A (001)-oriented surface of monoclinic Pd$_3$Ni in #15 (6.6 Å thick film) was studied in DFT-PBEsol, where its net spin moment equals 0.48 μ_B/atom.
Sc2InGaAl2N6 in C2 was studied in optB88-vdW (remark: doubtful: it includes the strain energy of another functional's geometry), where its ΔH$_f$ equals -1.14 eV/atom.
orthorhombic ScHO$_2$ in #36 was studied in GLLB-SC, where its electron effective mass equals 1.80 m_e.
Within DFT-PBEsol, a (001)-oriented surface of MoSi2-type AlAu$_2$ in #139 (8.8 Å thick film) is found to have a surface energy per unit area of 1.40 J/m2.
A (11$\bar{2}$0)-oriented surface of trigonal Ga$_2$AlPSb$_2$ in #156 (8.4 Å thick film) was studied in RPBE (remark: doubtful: it includes the strain energy of another functional's geometry), where its surface energy per unit area equals 0.33 J/m2.
A (111)-oriented surface of L12 HfRh$_3$ (6.7 Å thick film) was studied in PET-OMat-S (machine-learned potential), where its surface energy per unit area equals 1.99 J/m2.
A Mg atom occupying a Ni lattice site (MgNi) (next to 3 As and 3 Se) in rhombohedral Ni$_4$As$_3$Se$_5$ in #146 (1-in-8 replacement) was studied in PET-OMat-S (machine-learned potential), where its energy of substitution equals -0.02 eV.
The (111) surface of In in Im-3m (7.7 Å film) was studied in DFT-PBE, where its surface energy per unit area equals 0.31 J/m2. Experimentally, In (I4/mmm) has a mean surface energy of 0.63 J/m² (generally measured just below melting point).
A (110)-oriented surface of cubic rubidium auride (RbAu) in #221 (8.9 Å thick film) was studied in HSE06@PBE, where its ionization energy equals 3.92 eV.
A (111) film of caesium hexachlorogermanate (Cs$_2$GeCl$_6$) (~11 Å thick, outermost Cs replaced by Cu) was studied in hybrid DFT (HSE06), where its ionization energy equals 7.51 eV.
Within r2SCAN+D4, a neutral Sb vacancy (VSb) in aluminium antimonide (AlSb) (supercell of 32 atoms, under aluminum-rich conditions) (remark: doubtful: it includes the strain energy of another functional's geometry) is found to have an E$_{form}$ of 3.98 eV.
orthorhombic Y$_3$TaO$_7$ in #63 was studied in HSE06@PBE, where its calculated band gap E$_g$ equals 5.38 eV.